{"formula": "the reaction Ir(acac)(CO)2* → Ir(CO)2* + acac* on Ir(111) precovered with 2.5 acac per nm²", "case": "1.61 nm² cell, acac: acetylacetonate", "xc": "r²SCAN+rVV10//rev-vdW-DF2", "remark": "the same calculation in rev-vdW-DF2 missed its lab check on clean surfaces' barriers; DFT didn't follow the whole path", "activation barrier from the adsorbed reactant [eV]": 1.09, "energy of the transition state relative to the gas-phase reactant [eV]": -0.99, "energy of the transition state less that on the clean surface, both relative to the gas [eV]": 1.40}
{"formula": "reaction cyclo[C(CH3)CH2CHCHCHCH]* → PhMe* + H* on Mo(110)", "xc": "RPBE//rev-vdW-DF2", "activation barrier from the adsorbed reactant [eV]": 0.09}
{"formula": "reaction Ta(Cp)* → Ta* + (Cp)* on Si-terminated TaSi2(10-12)", "xc": "rev-vdW-DF2", "remark": "this method missed its lab check; the saddle has no imaginary mode on a rigid slab; DFT didn't follow the whole path; the top lies below the separated reactants or products", "activation barrier from the adsorbed reactant [eV]": 2.32}
{"formula": "reaction Rh(CO)* → Rh* + CO* on Si-terminated MnP-type RhSi(011) (axes b < a < c)", "xc": "optB88-vdW//rev-vdW-DF2", "remark": "the same calculation in rev-vdW-DF2 missed its lab check", "activation barrier from the adsorbed reactant [eV]": 1.16}
{"formula": "SiHBr* dissociation to SiBr* + H* over the hexagonal MoSi2(10-11) surface with Si termination", "xc": "RPBE//rev-vdW-DF2", "activation barrier from the adsorbed reactant [eV]": 0.03}
{"formula": "bond scission of adsorbed SiCl2OCH3 that gives CH3O* and SiCl2* on the Si-terminated (10-12) surface of NbSi2", "xc": "rev-vdW-DF2", "remark": "this method missed its lab check", "activation barrier from the adsorbed reactant [eV]": 0.50}
{"formula": "CH3C(CH)O* → CH3C(C)O* + H* on Rh(111)", "xc": "optB88-vdW//rev-vdW-DF2", "remark": "the same calculation in rev-vdW-DF2 missed its lab check", "activation barrier from the adsorbed reactant [eV]": 0.67}
{"formula": "the reaction Al(N(CH3)2)I* → Al(N(CH3)2)* + I* on Al-terminated γ-TiAl(110)", "xc": "rev-vdW-DF2", "remark": "this method missed its lab check; the saddle has no imaginary mode on a rigid slab; the top lies below the separated reactants or products", "activation barrier from the adsorbed reactant [eV]": 0.71}